Q: What does r2SCAN give for Ge_Ca (q = 0) in CaGeN [No. 129] (24-atom supercell)?
A: The average displacement of first-nearest-neighbor atoms away from the defect site is 0.022 Å and the max. displacement of host atoms is 0.120 Å.

Task: estimate the r2SCAN result for V_Rh (q = 0) (4-fold site) in Sr2Rh3AgSb4 [No. 115] (30-atom supercell).
Answer: average displacement of first-nearest-neighbor atoms away from the defect site 0.184 Å and max. displacement of host atoms 0.203 Å

Q: What does r2SCAN give for W_Ga (q = 0) in WGa4 [No. 229] (25-atom supercell)?
A: The average displacement of first-nearest-neighbor atoms away from the defect site is 0.056 Å and the max. displacement of host atoms is 0.068 Å.

Q: What does r2SCAN give for Cu_Ir (q = 0) in Mg4IrCu3 [No. 123] (32-atom supercell)?
A: The average displacement of first-nearest-neighbor atoms away from the defect site is 0.008 Å and the max. displacement of host atoms is 0.065 Å.

Q: What does r2SCAN give for a neutral Zr-on-Ti antisite (site 3 of 3) in ZrTiN2 [P4mm] (48-atom cell)?
A: The average displacement of first-nearest-neighbor atoms away from the defect site is 0.052 Å and the max. displacement of host atoms is 0.055 Å.

Task: estimate the r2SCAN result for V_Al (q = 0) (next to 8 Al and 6 Cr) in Cr3Al4 [No. 139] (35-atom supercell) (remark: doubtful).
Answer: average displacement of first-nearest-neighbor atoms away from the defect site -0.021 Å and max. displacement of host atoms 0.125 Å

Task: estimate the r2SCAN result for a neutral La vacancy (site 2 of 2) in Mg2La3In4 [C2/m] (36-atom cell).
Answer: average displacement of first-nearest-neighbor atoms away from the defect site -0.144 Å and max. displacement of host atoms 0.913 Å

Q: What does r2SCAN give for a neutral Zr vacancy in ZrV4W [F-43m] (24-atom cell)?
A: The average displacement of first-nearest-neighbor atoms away from the defect site is -0.018 Å and the max. displacement of host atoms is 0.128 Å.